Computed values

r²SCAN gives the (11-20) surface of VWAl intermetallic (space group P3m1, #156) (6.5 Å slab) a density of states within about 0.2 eV of the Fermi level of 0.886 states/eV per atom.
r²SCAN gives the (0 1 0) surface of hafnium tungsten iridium oxide Hf<sub>2</sub>WIrO<sub>8</sub> (space group Cmm2, #35) (10.2 Å slab) a density of states within about 0.2 eV of the Fermi level of 0.183 states/eV per atom.
optPBE-vdW gives Sc<sub>2</sub>GeN (space group P6<sub>3</sub>/mmc, #194) a density of states within about 0.2 eV of the Fermi level of 0.302 states/eV per atom.
HISS gives the (1 1 0) surface of MnRh<sub>2</sub>Al intermetallic (space group Fm-3m, #225) (8.4 Å slab) a density of states within about 0.2 eV of the Fermi level of 0.187 states/eV per atom, a spin polarisation near the Fermi level of -45.09 % and a largest spin moment on one atom of 4.466 μB.